[PBEsol] Al4InGaN2As4 (space group Cm) (remark: doubtful: the cell and its end members may not have kept one structure): mixing energy relative to In5GaN2As4 and Al5GaN2As4 in the Cm structure = 20.91 meV atom⁻¹
[PET-OMAD-S (machine-learned potential)] monoclinic Al3In2GaN2As4 (space group Cm) (remark: doubtful: the cell and its end members may not have kept one structure): mixing energy relative to In5GaN2As4 and Al5GaN2As4 in the Cm structure = 38.70 meV atom⁻¹
[r²SCAN] monoclinic Al2In3GaN2As4 (space group Cm) (remark: doubtful: the cell and its end members may not have kept one structure): mixing energy relative to In5GaN2As4 and Al5GaN2As4 in the Cm structure = 87.74 meV atom⁻¹